With r2SCAN+rVV10, we obtain for a (010)-oriented surface of Sc23GdTe12Se24 (Pmm2) a surface energy of 0.51 J/m².
With r2SCAN+rVV10, we obtain for a (211)-oriented surface of MgCaCs2F6 (Pm-3m) a surface energy of 0.96 J/m².
With DFT-r2SCAN, we obtain for the (0001) surface of CaLa3Ni4 (P3m1) a surface energy of 0.42 J/m².
With r2SCAN+rVV10, we obtain for a (100)-oriented surface of trirutile Al2TeO6 a surface energy of 1.97 J/m².
With DFT-r2SCAN, we obtain for a (0001)-oriented surface of InMoP3O12 (R-3) a surface energy of 0.65 J/m².
With DFT-r2SCAN, we obtain for a (100)-oriented surface of TiGe3Si8N16 (Pm) (remark: may be polar) a surface energy of 2.08 J/m².
With DFT-r2SCAN, we obtain for a (111)-oriented surface of barium zinc tungstate (Ba2ZnWO6) (Fm-3m) a surface energy of 0.97 J/m².
With r2SCAN+rVV10, we obtain for the (001) surface of MnIn22SiAs8Se24 (Cm) (remark: may be polar) a surface energy of 0.56 J/m².
Calculations on a (112)-oriented surface of TaPa2AlN6 (P21/c) with DFT-r2SCAN yield a surface energy of 1.63 J/m².
With DFT-r2SCAN, we obtain for a (105)-oriented surface of Tc2SmGe2 (I4/mmm) a surface energy of 1.44 J/m².
Calculations on a (112)-oriented surface of Cu2Hf (I4/mmm) with DFT-r2SCAN yield a surface energy of 2.01 J/m².
With DFT-PBEsol, we obtain for a (111)-oriented surface of Hf2Sb (P4/nmm) a surface energy of 1.39 J/m².
With DFT-PBEsol, we obtain for the (011) surface of Ti3BN (Cmcm) a surface energy of 2.49 J/m².
Calculations on a (21-31)-oriented surface of Al9Co2La (P6/mmm) (spin-paired calculation) with DFT-PBEsol yield a surface energy of 1.48 J/m².
With r2SCAN+rVV10, we obtain for a (001)-oriented surface of ordered Al2Ge0.5Si0.5Te (I-42m) a surface energy of 0.90 J/m².
Calculations on a (010)-oriented surface of CaGe2S5 (Cmce) with DFT-r2SCAN yield a surface energy of 0.20 J/m².